Simulation summary

- Ca2CrO3(PO4) [Cm]: r2SCAN+U hole effective mass along a direction 21° from [101] 3.5 mₑ, m*h,b 3.9 mₑ, hole effective mass along [10−1] 13 mₑ